Within GGA-PBEsol, tetragonal (P42/nmc) ZrO2 with Sr on 3.12% of the cation sites and compensating vacancies on 1.56% of the O sites (clamped to the polar phase's (111) plane at +3% biaxial strain, in its own lowest orientation, one quasi-random Zr31SrO63 cell) (remark: the same calculation in r2SCAN+rVV10 missed its lab check; the tetragonal cell is distorted, and is tetragonal only on average) is found to have a film energy relative to the polar orthorhombic phase (Pca2_1) film of -10.1 meV per formula unit.
The reaction O-H* + HfCp(NMe2)3 → O-Hf(C5H5)(NMe2)2* + HNMe2 (HfCp(NMe2)3 = (cyclopentadienyl)tris(dimethylamido)hafnium) at a full inhibitor layer of butylphosphonic acid (bound by BuPO3H2 + OH* → PC4H10O3* + H2O; 3.4 per nm²) on amorphous SiO2 surface with an OH density of 4.1 nm⁻² (1.45 nm² cell) was studied in rev-vdW-DF2//r2SCAN+rVV10 (remark: not checked against measurements; one patch of a glass that a learned potential made; the separated products may be too high; the slab has a lower form), where its energy of the separated products relative to the separated reactants equals 0.57 eV.
The reaction N-H* + MoO2(acac)2 → N-MoO2(acac)* + Hacac (MoO2(acac)2 = bis(acetylacetonato)dioxomolybdenum) on AlN(0001) surface terminated by NH2 on three quarters of the top Al and by NH3 on the remaining quarter (1.00 nm² cell) was studied in ωB97M-V//r2SCAN+rVV10 (remark: not checked against measurements; the polar slab has an unscreened field), where its reaction energy between isolated reactants and isolated products, surface annealed equals -0.09 eV.
The complex formed by a lithium substitutional on zinc and a missing oxygen atom in ZnGaInO4 [P2/m] (with its cations ordered, in its lowest form at each charge) was studied in DD-r2SCAN (remark: not checked against measurements), where its lowest principal value of the elastic dipole tensor for q = -1, E_F = E_VBM (positive = expansive) equals -5.6 eV, its intermediate principal double-force moment of the defect (elastic dipole, positive = expansive), charge -1, Fermi level at the top of the valence band equals -5.4 eV and its maximum principal elastic dipole, charge -1, E_F − E_VBM = 0 (positive for expansion) equals -2.6 eV.
The reaction O(surface) + 2 HF(g) → 2 F(surface) + H2O(g) on reconstructed, initially clean β-Ga2O3(010) slab with 2 F substituted for each of 5.1 O atoms per nm² (1.37 nm² cell) was studied in HSE06//r2SCAN+rVV10 (remark: not checked against measurements; a rebuilt layer, which a real surface needn't reach), where its coverage-averaged reaction energy, 0 → this coverage equals -1.92 eV and its mean energy change of the reaction on going from 2.9 nm⁻² to this coverage equals -1.88 eV.
Within RPBE//rev-vdW-DF2, the surface reaction SiH3N(C(CH3)(NCH3))(CH3)(ads) → Me-amd(ads) + SiH3(ads) on δ-Ni2Si(100) (Ni termination, b < a < c) (Me-amd: N,N'-dimethylacetamidinate) (remark: it probably has a faster way to split; only an estimate, as no saddle converged) is found to have a barrier height from the adsorbed reactant to the transition state of 0.87 eV and a transition-state energy relative to the gas-phase reactant of -0.59 eV.
Within scalar-relativistic LDA, the N–Ga pair (neutral atoms, isolated) (lowest electronic state found, relative to the separate atoms) (remark: not checked against measurements) is found to have an interatomic potential at 0.125 Å of 10340.3 eV, an interatomic potential at 0.15 Å of 7447.4 eV, an interatomic potential at 0.2 Å of 4219.3 eV, an interatomic potential at 0.25 Å of 2632.2 eV, an interatomic potential at 0.3 Å of 1770.8 eV and an interatomic potential at 0.35 Å of 1235.8 eV.
The reaction Ru(EtCp)2 → C14H17Ru* + H* (by C-H scission; Ru(EtCp)2 = bis(ethylcyclopentadienyl)ruthenium) at a full inhibitor layer of trichloro(propyl)silane (bound by Si(nPr)Cl3 → SiC3H7Cl2* + Cl*; 2.0 per nm²) on clean copper (111) surface (1.48 nm² cell, gas at 10 Pa) was studied in transition-state theory on r2SCAN+rVV10 (remark: not checked against measurements; an unconfirmed saddle; the inhibitors move aside, over an unknown barrier; with estimated vibrations), where its Arrhenius activation energy of the surface reaction starting from the adsorbed state at 250 °C equals 1.27 eV, its log10 of the frequency factor for reaction of the adsorbed molecule in s⁻¹ at 250 °C equals 13.9, its decadic logarithm of the rate coefficient in s⁻¹ for reaction out of the adsorbed state at 250 °C equals 1.7, its base-10 logarithm of the reverse rate coefficient in s⁻¹ at 250 °C equals 10.4 and its base-10 logarithm of the reactive sticking coefficient, 250 °C equals -9.5.
The reaction aniline → NHPh* + H* (by N-H scission) on amorphous RuO2 film on Ru(0001) bearing 3.8 OH/nm² (model of the native oxide on Ru) (1.57 nm² cell, gas at 10 Pa) was studied in transition-state theory on r2SCAN+rVV10 (remark: this method missed its lab check on sticking probabilities; one patch of a glass that a learned potential made; with estimated vibrations), where its log10 of the frequency factor for reaction of the adsorbed molecule in s⁻¹ at 250 °C equals 14.0 and its decadic logarithm of the rate coefficient in s⁻¹ for reaction out of the adsorbed state at 250 °C equals 2.1.
Within transition-state theory on rev-vdW-DF2//r2SCAN+rVV10, HfCl4 adsorbed on a full inhibitor layer of aniline (bound by aniline → C6H6N* + ½ H2; 4.5 per nm²), less one molecule per cell, on pristine TiN(100) (1.78 nm² cell, gas at 10 Pa) (remark: not checked against measurements; with estimated vibrations) is found to have a common logarithm of the fraction of sites occupied by the intact molecule at equilibrium at 250 °C, disregarding reactions of -8.8.
Within RPBE//rev-vdW-DF2, bond scission in adsorbed SiH2I2 yielding SiH2I* + I* on the Si/Ti-terminated (131) plane of the C54 polymorph of TiSi2 (Miller indices for a < b < c) (remark: not checked against measurements; an adsorbate has partly split) is found to have an energy change of the surface reaction, each species adsorbed on its own of -1.15 eV.
gaseous MgCp(SH) (name: (cyclopentadienyl)(sulfanyl)magnesium) was studied in CCSD(T)//ωB97X-D3(BJ) (remark: not checked against measurements), where its VIE equals 8.97 eV, its adiabatic ionisation potential (AIP) equals 8.69 eV, its AEA equals 0.29 eV and its first VDE of the corresponding monoanion equals 1.00 eV.
gaseous Rh(acac)(C2H4)⁻ (anion of: (acetylacetonato)(ethylene)rhodium) was studied in ωB97M-V//ωB97X-D3(BJ), where its ground-state multiplicity equals 2.
monoclinic (P21/c) HfO2 with Cd on 3.12% of the cation sites and compensating vacancies on 1.56% of the O sites (stress-free, one quasi-random Hf31CdO63 cell) was studied in GGA-PBEsol (remark: not checked against measurements), where its energy difference from the polar Pca2_1 phase, E − E(Pca2_1) equals -58.4 meV per formula unit.
Within rev-vdW-DF2//r2SCAN+rVV10, tetrakis(dimethylamido)hafnium adsorbed on a full inhibitor layer of hexafluoroacetylacetone (enol) (bound by Hhfac → C5HO2F6* + ½ H2; 2.5 per nm²) on clean ruthenium (0001) surface (1.57 nm² cell) (remark: not checked against measurements) is found to have a molecular adsorption energy (negative if bound) of -0.73 eV.
the In–I pair (neutral atoms, isolated) (lowest electronic state found, spin-unrestricted) was studied in scalar-relativistic r2SCAN, where its difference between the numbers of majority- and minority-spin electrons at 1.4 Å equals 0.00, its difference between the numbers of majority- and minority-spin electrons at 1.5 Å equals 0.00, its difference between the numbers of majority- and minority-spin electrons at 1.6 Å equals 0.00, its difference between the numbers of majority- and minority-spin electrons at 1.8 Å equals 0.00, its difference between the numbers of majority- and minority-spin electrons at 2 Å equals 0.00 and its difference between the numbers of majority- and minority-spin electrons at 2.2 Å equals 0.00.